Calculated properties

When gaseous Mg(NMe2)2⁻ (doublet, anion of: bis(dimethylamido)magnesium) is calculated with ωB97X-D3(BJ), the Mg–N distance (center to ligand) is 1.975 angstrom and the angle between two Mg–N bonds is 117 °. We ran LDA on r2SCAN geometries on the extrinsic-type stacking fault on the (111) plane of ZnTe [F-43m] (remark: not checked against measurements) and found that its fault energy per unit area is 23.0 mJ/m². When an Al atom (bonded to 1 H at 1.61 Å and 4 O at 1.79 to 1.96 Å; bonded to the added H; 1.1 Å into the amorphous Al2O3 from the interface) at interstitial H (charge -1; 2.0 Å into the amorphous Al2O3 from the interface) in a stack of non-crystalline ZrO<sub>2</sub> layer over a non-crystalline Al<sub>2</sub>O<sub>3</sub> underlayer is calculated with HSE06 ΔSCF (remark: atoms' shifts narrowly missed their lab check; one small model of the interface; includes a wider rearrangement of the stack; the frozen core made Al's shifts 12% off in test molecules), the Al 2p XPS peak shift toward higher binding energy from the average position inside the amorphous Al<sub>2</sub>O<sub>3</sub> before the defect is introduced is -0.72 eV. When antimony at the gallium position in ZnInGaO<sub>4</sub> [R3m] (orientationally averaged, ordered configuration, +2 charge state, without scattering by free carriers) is calculated with PBEsol (partly with r2SCAN force constants) + T-matrix and Boltzmann transport (remark: the same calculation in r2SCAN missed its lab check on dopants that give free carriers; the defect's scattering is probably a little low; the real, disordered material conducts heat much less well), the n<sub>defect</sub> for a 10% reduction in κ<sub>L</sub> at 300 K is 8.2e+19 per cm³. When the hcp-Ru asymmetric 70° (10 -6 -4 1)/(8 -6 -2 -9) grain boundary with H impurities (energetically lowest configuration sampled, 1.99 solute atoms per square nanometre) is calculated with RPBE (remark: not checked against measurements), the segregation energy per solute, mean, from its most favourable site in bulk Ru (negative if bound) is -0.36 eV. When Ir on Ru's site in B2 RuAl [Pm-3m] is calculated with DFT-PBEsol (remark: not checked against measurements), the relaxation volume is 0.1 Å^3, the dE_f/dε for biaxial strain in the (001) plane, tension positive is -2 meV/% and the strain derivative of the defect formation energy under uniaxial tension along [100] is -1 meV/%. When Si [Fd-3m] (tensile loading in the [211] direction, uniaxial stress state) is calculated with RPBE (remark: the same calculation in r2SCAN missed its lab check), the ideal tensile strength (first maximum of the true stress) is 19.1 GPa. We ran r2SCAN+rVV10//rev-vdW-DF2 on the elementary step cyclo[CCH<sub>2</sub>CH(O)CHCHCH]* → cyclo[CCHCH(O)CHCHCH]* + H* on the Mo(110) surface (remark: the same calculation in rev-vdW-DF2 missed its lab check) and found that its activation energy from the adsorbed reactant is 0.51 eV. We ran optB88-vdW on rev-vdW-DF2 geometries on an ordered monolayer of the phosphonic acid C18H39O3P (R-PO(OH)2 → RPO3H* + ½ H2, R = octadecyl) on Ag(111) (clean surface) (areal density 4.63 nm⁻², 1-molecule supercell) (remark: not checked against measurements; noisy by about 0.05 eV) and found that its surface work function prior to functionalisation is 4.78 eV. We ran LC-ωPBE-D3(BJ)/SMD//B3LYP-D4 with no outer waters on the aqueous conversion of [Ta(CHO2)(OH)4(H2O)] (distorted octahedral, singlet, ligand bound by 1 carboxyl O) to [Ta(CHO2)(OH)4] (octahedral, singlet, ligand bound by 2 carboxyl O) (balanced by liquid water; ligand, in any protonation state: formate) (remark: not checked against measurements) and found that its ΔG° at 25 °C is 11.8 kJ/mol. We ran r2SCAN with a full core hole on the mean spectrum of 8 random O atoms in amorphous InGaZnO_x (In/Ga/Zn molar ratio 1/1/2) (pristine structure from quench run 1, 1 eV line broadening, absolute energy scale set by the measured peak of ZnO) (remark: such values missed their lab check; a learned potential made the glass) and found that its O K-edge absorption onset at a cross section of 0.25 Mb is 531.98 eV, its O K-edge XAS centroid (528–548 eV) is 538.61 eV and its oxygen K-shell absorption peak energy E<sub>p</sub> (only peak) is 534.4 eV. We ran DFT-r2SCAN on migration of the hydrogen interstitial in CdTe (path: the lowest for long-range travel, charge +1) (remark: not checked against measurements) and found that its E<sub>mig</sub> is 0.55 eV, its migration volume (positive if pressure raises the barrier) is -11.3 Å^3, its biaxial strain sensitivity of the activation energy for migration, (001) plane, tension positive, signed minimum over orientations is 2 meV/%, its rate of change of the diffusion barrier with equibiaxial tensile strain in the (001) plane, highest value over orientations is 52 meV/%, its (∂E<sub>m</sub>/∂ε)_min over orientations, uniaxial stress along [110], tension positive is 1 meV/% and its (∂E<sub>m</sub>/∂ε)_max over orientations, uniaxial stress along [110], tension positive is 52 meV/%. When a Hf atom (bonded to 4 N, and to 3 O of the surface) of intact adsorbed Hf(NEtMe)4 on bare (0001) surface of α-Al<sub>2</sub>O<sub>3</sub> (areal coverage of 0.73 per square nanometer) is calculated with r2SCAN+rVV10, the minimum Hf–N bond length is 2.11 angstrom, the largest bonded Hf–N distance is 2.36 angstrom, the Hf–O(surf) bond length is 2.38 angstrom and the vertical distance above the highest heavy atom of the adsorbate-free surface is 1.8 angstrom. When the reaction O-H* + SiH(NMe2)3 → O-Si(NMe2)3* + H2 (first ligand exchange) on a-SiO<sub>2</sub> (4.1 OH/nm²) (1.45 nm² supercell) is calculated with RPBE//r2SCAN+rVV10 (remark: r2SCAN+rVV10 missed its lab check on barriers; includes a rearrangement after desorption; one patch of a glass that a learned potential made), the overall energy barrier including desorption (largest rise from any state to a subsequent one) is 1.98 eV. When gaseous MoO2Cl(NEt2) (name: chloro(diethylamido)dioxomolybdenum) is calculated with ωB97M-V without VV10//ωB97X-D3(BJ) (remark: not checked against measurements), the rotationally averaged electronic polarisability in the static limit is 17.6 Å^3. When Si_C near the interface of SiO<sub>2</sub> with the polar (0001) and (000-1) faces of 4H-SiC (6.4 Å into the 4H-SiC from interface 1, the Si face, (0001), of 4H-SiC against SiO2, at a site bonded to 4 Si, Fermi level at the VBM of 4H-SiC, against Si and graphite) is calculated with HISS (remark: one site in one model; not checked against measurements), the ΔH<sub>f</sub> (q = +2) is 3.99 eV, the ΔH<sub>f</sub> (q = +1) is 3.76 eV and the ΔH<sub>f</sub> (q = 0) is 4.20 eV. We ran scalar-relativistic r2SCAN on a two-atom system of uncharged H and Bi in free space (lowest electronic state found, unrestricted calculation) and found that its net number of unpaired electrons at 1.3 Å is 2, its net number of unpaired electrons at 1.4 Å is 2 and its net number of unpaired electrons at 1.5 Å is 2. When the reaction O-H* + Ru(tmm)(CO)3 → O-Ru(CO)3(tmm·H)* (Ru(tmm)(CO)3 = tricarbonyl(trimethylenemethane)ruthenium) at a full inhibitor layer of aniline (bound by aniline + OH* → C6H6N* + H2O; 4.2 per nm²), less one molecule per cell, on Cu<sub>2</sub>O(100) with 5.6 bridging OH/nm² (model of native copper oxide) (supercell area 1.43 nm², p<sub>gas</sub> = 10 Pa) is calculated with transition-state theory on rev-vdW-DF2//r2SCAN+rVV10 (remark: not checked against measurements; from a constrained structure, not a true saddle; the product can fall back, so it assumes a further step that takes 1 s; with estimated vibrations), the log10 of net reaction events per site per second at 150 °C, disregarding competing reactions is -23.2, the log10 of net reaction events per site per second at 250 °C, disregarding competing reactions is -21.4 and the log10 of net reaction events per site per second at 350 °C, disregarding competing reactions is -20.2. We ran DFT-r2SCAN on an In atom (with a share of the trapped electrons; neighbours O at 2.13, 2.15, 2.27 and 2.35 Å; nearest metal Zn at 2.70 Å; 6.16 Å from the defect) at interstitial H (charge -1; as a hydroxyl; nearest metals Zn at 2.4 Å, In at 2.5 Å, Zn at 2.6 Å, In at 2.6 Å and Zn at 2.8 Å) in In-Zn-O in the amorphous phase (In:Zn at. ratio 1:3) (remark: such values missed their lab check, which had only other elements; a learned potential made the glass; metals trap two of the electrons, and in HSE06 such forms are almost never as stable as charge +1; includes a lasting rearrangement of the glass) and found that its C_Q(¹¹⁵In) is 176 MHz and its EFG asymmetry parameter η is 0.67. We ran RPBE on a cluster of 6 Mo atoms on TiN(111) where the next N layer is replaced in full by O (putative global minimum, unreacted with the surface) (remark: the same calculation in r2SCAN+rVV10 missed its lab check; an idealized termination) and found that its energy per atom to break the cluster up completely into isolated adatoms on the surface is 0.95 eV, its E<sub>detach</sub> (one atom to an isolated adatom) is 1.47 eV, its energy per atom above the bulk-metal reference is 2.19 eV, its binding energy per atom relative to free atoms (positive = bound) is 3.46 eV, its energy to split into supported clusters of 4 and 2 atoms is 2.71 eV and its energy to split into supported clusters of 3 and 3 atoms is 2.61 eV. When an antiparallel bilayer of HfS2 with its upper layer shifted 1/6 of the cell's long diagonal from AbC CbA stacking (under a vertical pressure of 4 GPa, sites lettered from the bottom, anions in capitals, AbC AcB is at 1/3) is calculated with r2SCAN+rVV10 (remark: not checked against measurements), the energy (enthalpy) change on going from AbC AcB to this stacking is 107.79 meV per unit cell, the vdW gap d<sub>vdW</sub> (atomic plane to atomic plane) is 2.965 angstrom and the ΔV (top vacuum − bottom vacuum) is 14.2 mV. We ran r2SCAN+rVV10 on the clean rutile TiO<sub>2</sub>(110) surface after O → 2 Cl exchange at 1.7 O sites per nm² (1.15 nm² surface cell) (remark: a rebuilt layer, which a real surface needn't reach; sensitive to the slab's thickness) and found that its surface-modification-induced change in vacuum level relative to the electrostatic potential at the slab center is 0.73 eV. We ran DFT-PBEsol on polar o-Hf<sub>0.5</sub>Zr<sub>0.5</sub>O<sub>2</sub> with 18.8% of the cations replaced by Fe and 4.69% of the O sites left vacant as compensation (unstressed, one Hf<sub>13</sub>Zr<sub>13</sub>Fe<sub>6</sub>O<sub>61</sub> special quasi-random structure, single-domain, long axis labelled 1, positive 3 along the polarization relative to the fluorite parent phase) (remark: not checked against measurements; the gap is narrow, which makes responses unsure; an electronic state is unsure) and found that its e33 piezoelectric coefficient is -1.55 C/m², its e31 piezoelectric coefficient is -1.35 C/m², its e32 piezoelectric coefficient is -1.44 C/m², its e15 piezoelectric coefficient is -0.14 C/m² and its e24 piezoelectric coefficient is 0.55 C/m². We ran r2SCAN molecular dynamics on a recoiling O atom in HfO2 (monoclinic baddeleyite structure, axes a < b < c, β = 99°, bonded to 3 Hf, 192-atom cell at 0 K, kicked about 3° off the line of one of its bonds, towards that neighbour, 3° from pointing at a bonded neighbour, 68° from the c axis, on a line that passes 0.1 Å from the Hf atom 2.0 Å ahead) (remark: not checked against measurements) and found that its excess energy of the relaxed damaged cell over the undamaged cell following a recoil of 35.7 eV is 4.88 eV.